Computed values

At the rev-vdW-DF2 level, an ordered monolayer of the carboxylic acid C7HF5O2 (R-COOH → RCOO* + ½ H2, R = pentafluorophenyl) on bare Ta(110) substrate (molecular coverage 3.26 nm⁻², 2 per periodic cell) (remark: this kind of calculation missed its lab check; a carboxylate has bent over, and binds through its carbon too) shows an adlayer thickness from the outermost atom of the uncoated surface to that of the adsorbates, disregarding hydrogen of 6.9 Å.

At the rev-vdW-DF2 level, an ordered monolayer of the carboxylic acid C7H6O2 (R-COOH → RCOO* + H*, R = phenyl, H* on a surface anion) on clean β-Ga2O3(010) (molecular coverage 2.91 nm⁻², 2 per periodic cell) (remark: this kind of calculation missed its lab check) shows an adlayer thickness from the outermost atom of the uncoated surface to that of the adsorbates, disregarding hydrogen of 6.3 Å.

According to rev-vdW-DF2, an ordered monolayer of the carboxylic acid C12H25NO2 (R-COOH → RCOO* + ½ H2, R = 11-aminoundecyl) on bare Ag(111) substrate (molecular coverage 4.63 nm⁻², 1 per periodic cell) (remark: this kind of calculation missed its lab check) has an adlayer thickness from the outermost atom of the uncoated surface to that of the adsorbates, disregarding hydrogen of 14.8 Å.